DFT results

crystal; case; functional; remark; shortest bond from adsorbate C to surface Ru [Å]
hexafluorobutadiene adsorbed on Ru(0001), with a quarter layer of O in hcp hollows (2×2); coverage 0.99 × 10¹⁴ cm⁻², molecular state; rev-vdW-DF2; "at best metastable, as a reacted form is lower in r2SCAN+rVV10; a bond of the surface opens"; 2.11